Within r²SCAN, Pb substituting for Ga (site 2 of 2) in monoclinic Ga2S3 [Cc] (1 in 12) is found to have a substitution energy E_sub of 2.17 eV.

Within r²SCAN, Ni-site Co (CoNi) in HfNi4Au [F-43m] (substituted fraction x = 1/16) is found to have a substitution energy E_sub of 0.56 eV.

Within r²SCAN+D3(BJ), Te-site Bi (BiTe) (site 2 of 6) in CsSiTe3 [Cc] (substituted fraction x = 1/24) (remark: doubtful: it includes the strain energy of another functional's geometry) is found to have a substitution energy E_sub of 0.74 eV.

Pd-site Pt (PtPd) in HfPd2Te6 [P-3m1] (substituted fraction x = 1/8) was studied in PET-MAD-S 1.6 (machine-learned potential) (remark: doubtful: it includes the strain energy of another functional's geometry), where its substitution energy E_sub equals -0.35 eV.

Within r²SCAN, S-site Cl (ClS) in GaPSSe3 [P1] (substituted fraction x = 1/6) is found to have a substitution energy E_sub of 0.11 eV.

Sb-site Sn (SnSb) (site 3 of 5) in Ga4Al2AsSb5 [P3m1] (substituted fraction x = 1/20) was studied in GGA-PBEsol, where its substitution energy E_sub equals 0.88 eV.

In-site Si (SiIn) in RbInAs [C2/m] (substituted fraction x = 1/12) was studied in SCAN+rVV10 (remark: doubtful: it includes the strain energy of another functional's geometry), where its substitution energy E_sub equals 1.33 eV.

Si-site Ge (GeSi) in Co2AlSi2 [P-3m1] (substituted fraction x = 1/18) was studied in r²SCAN+rVV10, where its substitution energy E_sub equals 0.76 eV.

Within PET-OMat-S (machine-learned potential), Pd substituting for Sn in stannite Cu2HgSnSe4 [I-42m] (1 in 5) is found to have a substitution energy E_sub of 1.26 eV.

Hg substituting for Zn (site 1 of 3) in MgZn3S4 [Cm] (1 in 12) was studied in vdW-DF3-opt2, where its substitution energy E_sub equals 1.52 eV.

Nb-site Pb (PbNb) (site 1 of 2) in niobium trisulfide-I (substituted fraction x = 1/8) was studied in r²SCAN+rVV10, where its substitution energy E_sub equals 3.57 eV.

Within r²SCAN+SOC, Pb substituting for Pt in L12 TiPt3 [Pm-3m] (1 in 24) (remark: doubtful: it includes the strain energy of another functional's geometry) is found to have a substitution energy E_sub of 3.51 eV.

Li substituting for Ti in CaTi2O4 [Cmcm] (1 in 12) was studied in rev-vdW-DF2 (remark: doubtful: it includes the strain energy of another functional's geometry), where its substitution energy E_sub equals 0.02 eV.

Al-site Si (SiAl) (next to 2 Al, 4 B and 8 Fe) in Fe4Al3B2 [P4/mmm] (substituted fraction x = 1/12) was studied in PET-OMat-S (machine-learned potential), where its substitution energy E_sub equals 0.16 eV.

Within SCAN+rVV10, Sr substituting for Ca in BaCaIr2N2 [P-4m2] (1 in 4) (remark: doubtful: it includes the strain energy of another functional's geometry) is found to have a substitution energy E_sub of 0.33 eV.

Po-site P (PPo) in NaLiPo [P4/nmm] (substituted fraction x = 1/8) was studied in HSE (remark: doubtful: it includes the strain energy of another functional's geometry), where its substitution energy E_sub equals 2.54 eV.

Within PET-OMAD-S (machine-learned potential), Si-site Sn (SnSi) (site 2 of 3) in Ge2Si3 [I-4m2] (substituted fraction x = 1/18) is found to have a substitution energy E_sub of 0.42 eV.

Co-site Cu (CuCo) (site 1 of 2) in Mn4RuCo3 [Pmmm] (substituted fraction x = 1/12) was studied in optPBE-vdW (remark: doubtful: it includes the strain energy of another functional's geometry), where its substitution energy E_sub equals 0.78 eV.

Within HSE, Sb-site Bi (BiSb) in Y4SiSb2 [I-42d] (substituted fraction x = 1/8) is found to have a substitution energy E_sub of 0.60 eV.

Within HSE, Re substituting for Al in Ti3Al [P63/mmc] (1 in 6) (remark: doubtful: it includes the strain energy of another functional's geometry) is found to have a substitution energy E_sub of 1.53 eV.

Within r²SCAN+SOC, Hg-site Al (AlHg) in BeHgS2 [R3m] (substituted fraction x = 1/13) (remark: doubtful: it includes the strain energy of another functional's geometry) is found to have a substitution energy E_sub of -1.63 eV.

Cu substituting for Sn in α-Sn [Fd-3m] (1 in 32) was studied in GGA-PBEsol (remark: doubtful), where its substitution energy E_sub equals 1.24 eV.

Se-site S (SSe) in a sheet of cobalt(II) selenide (substituted fraction x = 1/18) was studied in HSE (remark: doubtful: the cells may differ in a second way, such as a distortion that only some of them made, so their differences needn't come from the stated change), where its substitution energy E_sub equals -0.59 eV.

Within vdW-DF2, Al-site Cd (CdAl) in purple plague (AuAl2) (substituted fraction x = 1/16) (remark: doubtful: it includes the strain energy of another functional's geometry) is found to have a substitution energy E_sub of 0.76 eV.